Formula & Space group & Case & Functional & Remark & Result \\
\hline
TaRhCo$_2$ & P4/mmm & - & DFT (PBE) & - & N(E) within ~0.2 eV of E$_F$ 0.803 states/eV per atom; average electron speed at the Fermi level 3.197 10⁵ m/s \\
TiTa & Cmmm & +2.4% uniaxial strain along [100], other dimensions held & rSCAN & - & N(E) within ~0.2 eV of E$_F$ 1.757 states/eV per atom; average electron speed at the Fermi level 3.436 10⁵ m/s \\
ordered NiSi$_{0.25}$Ge$_{0.75}$ & Pm & +2.4% shear strain between [001] and [010] & DFT (PBEsol) & - & N(E) within ~0.2 eV of E$_F$ 0.277 states/eV per atom; strain energy E$_s$ 2.073 meV atom⁻¹; shear stress 2.170 GPa \\
Mg$_4$MnN$_4$ & P-43m & - & DFT (PBEsol) & - & N(E) within ~0.2 eV of E$_F$ 0.241 states/eV per atom; spin polarization P close to the Fermi level 100 % \\
Ti$_2$Ge$_2$TeO & P4mm & on the lattice of Zr2Ge2TeO & r2SCAN meta-GGA & doubtful & N(E) within ~0.2 eV of E$_F$ 0.229 states/eV per atom \\
AuBiPF & P3m1 & - & TPSS & - & N(E) within ~0.2 eV of E$_F$ 0.500 states/eV per atom; average electron speed at the Fermi level 5.430 10⁵ m/s \\
ordered W$_{0.5}$Mo$_{0.5}$N & P-3m1 & at 16 GPa & AM05 & - & N(E) within ~0.2 eV of E$_F$ 0.407 states/eV per atom; average electron speed at the Fermi level 7.890 10⁵ m/s \\
NbMo$_3$C$_2$N$_2$ & Pm & -2.4% biaxial strain in the (010) plane, other dimensions held & optB88-vdW & - & N(E) within ~0.2 eV of E$_F$ 0.269 states/eV per atom \\
Fe$_2$CoPd & P-6m2 & - & vdW-DF & - & N(E) within ~0.2 eV of E$_F$ 1.249 states/eV per atom; average electron speed at the Fermi level 2.280 10⁵ m/s; spin polarization P close to the Fermi level -75.51 %; maximum atom-resolved spin moment 2.715 Bohr magnetons \\
GaAl2 & I4/mmm & - & DFT (PBE) & - & N(E) within ~0.2 eV of E$_F$ 0.405 states/eV per atom \\
SnNiPF & P4/mmm & at 4 GPa & DFT-LDA & - & N(E) within ~0.2 eV of E$_F$ 1.028 states/eV per atom; average electron speed at the Fermi level 2.283 10⁵ m/s; spin polarization P close to the Fermi level -77.89 %; maximum atom-resolved spin moment 0.657 Bohr magnetons \\
CaZn$_5$ & P6/mmm & - & DFT (PBE) & - & N(E) within ~0.2 eV of E$_F$ 0.356 states/eV per atom \\
Ni$_2$CuSn & Amm2 & +1.12% shear strain between [010] and [001] & DFT-LDA & - & N(E) within ~0.2 eV of E$_F$ 0.624 states/eV per atom \\
Cu$_6$PtNi & P4/mmm & - & vdW-DF-cx & - & N(E) within ~0.2 eV of E$_F$ 0.474 states/eV per atom \\
Fe$_2$CoPt & Cmcm & +3% shear strain between [010] and [100] & DFT (PBEsol) & - & N(E) within ~0.2 eV of E$_F$ 0.821 states/eV per atom; spin polarization P close to the Fermi level -52.34 %; maximum atom-resolved spin moment 2.673 Bohr magnetons; strain energy E$_s$ 3.714 meV atom⁻¹; shear stress 3.283 GPa \\
PtNiSi & F-43m & at 10 GPa & revPBE & - & N(E) within ~0.2 eV of E$_F$ 0.601 states/eV per atom; average electron speed at the Fermi level 6.752 10⁵ m/s \\